Computed values

| formula | symmetry | method | ρλ along the worst axis [×10⁻¹⁶ Ω m²] |
|---|---|---|---|
| Cu4 Pt7 | P1, triclinic | DFT (r2SCAN) | 20.5 |